rVV10 gives monoclinic Sr₂Pb₄I₅Br₇ (#6) a cell volume per atom of 38.9 Å³/atom. hybrid DFT (HSE06) predicts that the tetragonal MoCuAl₄(101) surface (#123) (6.7 Å thin film) (remark: doubtful: the cells may differ in a second way, such as a distortion that only some of them made, so their differences needn't come from the stated change) has a D(E) averaged from about 0.2 eV below to about 0.2 eV above E_F of 0.443 states/eV per atom. DFT (LDA) predicts that Zr3VMo2Ge4 (Amm2) (remark: doubtful: it includes the strain energy of another functional's geometry) has an excess enthalpy over a mechanical mixture of P4/mbm V₂MoGe₂ and P4/mbm Zr₂MoGe₂ of 37.67 meV per atom. GAM predicts that the trigonal Sr₂CN₂F₂(112̄0) surface (#164) (6.0 Å thin film) (remark: doubtful: it includes the strain energy of another functional's geometry) has a γ_surf of 0.59 J m⁻². r2SCAN+SOC gives the tetragonal SrRhGa(100) surface (#129) (17.4 Å thin film) an electron work function of 2.92 eV. DFT (r2SCAN) gives a neutral rhodium vacancy in rhombohedral Sr₃Rh₂Cu (#167) (24-atom supercell, referenced to the pure elements) an E_form of 0.75 eV. DFT-PBEsol gives a neutral silver vacancy (next to 8 Ag and 4 Al) in tetragonal Ag₆InAl (#123) (32-atom supercell, referenced to the pure elements) an E_form of 0.85 eV. DFT (LDA) predicts that orthorhombic Ti₄MoRh₁₁ (#38) (two solute atoms near each other) (remark: doubtful: it includes the strain energy of another functional's geometry) has an energy change ΔE on forming the pair from isolated defects of 0.056 eV. hybrid DFT (HSE06) gives Ir substituting for Al in AlB2 (P6/mmm) (1 in 24) (remark: doubtful) an energy of substitution of 0.73 eV. r2SCAN+SOC gives the tetragonal TaPd(110) surface (#129) (7.0 Å thin film) (remark: doubtful: it includes the strain energy of another functional's geometry) a γ_surf of 2.27 J m⁻². HSE12s+SOC predicts that ruthenium incorporated on the tantalum sublattice in 1T-TaS₂ (#164) (1 of 9 replaced) has a D(E) averaged from about 0.4 eV below to about 0.4 eV above E_F of 0.326 states/eV per atom. hybrid DFT (HSE06) predicts that a neutral Sn-on-Rh antisite in HfRhPdSn (F-43m) (32-atom cell, from the pure elements) (remark: doubtful: it includes the strain energy of another functional's geometry) has an E_form of 3.06 eV. hybrid DFT (HSE06) gives the orthorhombic CuAsSe(100) surface (#62) (17.4 Å thin film) (remark: doubtful) a calculated E_gap of 0.24 eV. AM05 gives a neutral H interstitial in Hf2AlN MAX phase (P63/mmc) (32-atom cell, from the pure elements) (remark: doubtful: it includes the strain energy of another functional's geometry) an E_form of -0.15 eV. hybrid DFT (HSE06) predicts that orthorhombic Ga₃AlAs₄ (#42) has a cell volume per atom of 22.9 Å³/atom. DFT-PBEsol gives tetragonal Ta₄W₅ (#139) (remark: without LO-TO splitting) a maximum zone-center phonon frequency (no LO-TO splitting) of 202 cm⁻¹. hybrid DFT (HSE06) gives hexagonal Ta₄Cu₃ (#191) an elastic modulus C33 of 376.6 GPa, an elastic modulus C44 of 67.66 GPa, a Poisson's ratio from the Hill-averaged bulk and shear moduli of 0.301, a longitudinal acoustic velocity (polycrystalline average) of 4.667 km s⁻¹, a polycrystalline shear wave velocity of 2.490 km s⁻¹ and an elastic Debye temperature θ_D of 333.4 K. BLYP predicts that the orthorhombic Au₂SnBi(100) surface (#59) (11.0 Å thin film) has an electron work function of 4.07 eV. DFT-PBEsol gives cubic FeSeS (#198) a Hill-averaged shear modulus G_H of 130.0 GPa, a Young's modulus E in the Hill approximation of 307.9 GPa, an elastic modulus C11 of 393.5 GPa, an elastic modulus C12 of 46.84 GPa, an elastic modulus C44 of 107.1 GPa and a Poisson's ratio from the Hill-averaged bulk and shear moduli of 0.184. PET-MAD-S 1.6 (machine-learned potential) predicts that niobium incorporated on the tungsten sublattice (7-fold site) in orthorhombic MoW₂O₈ (#38) (1 of 6 replaced) has an energy of substitution of -2.26 eV. DFT-PBEsol gives a neutral N vacancy (site 1 of 6) in ScAlN2 (Cm) (36-atom cell, from the pure elements) an E_form of 3.90 eV. DFT (r2SCAN) predicts that the scheelite-type YVO₄(101) surface (13.7 Å thin film) has an electron affinity of 2.82 eV. TASK predicts that monoclinic B₄P₂AsSb (#8) has a calculated widest DOS gap near the Fermi level E_F of 0.945 eV and a calculated HOMO-LUMO gap of 0.945 eV. HISS predicts that the rhombohedral CaAg₄ZnGa₂(101̄0) surface (#166) (6.4 Å thin film) (remark: doubtful) has a D(E) averaged from about 0.2 eV below to about 0.2 eV above E_F of 0.305 states/eV per atom.